Calculated properties

KNaS (P63/mmc, no. 194)
functional: MACE-MPA-0 (machine-learned potential)
bulk modulus: 23 GPa

Y4As3Sb (Cmmm)
functional: PBEsol
density of states within about 0.2 eV of the Fermi level: 0.127 states/eV per atom
shear modulus (Hill average): 48.78 GPa
Young's modulus (Hill average): 121.0 GPa
Poisson's ratio (Hill average): 0.240
longitudinal speed of sound in a polycrystal: 4.941 km/s
transverse speed of sound in a polycrystal: 2.890 km/s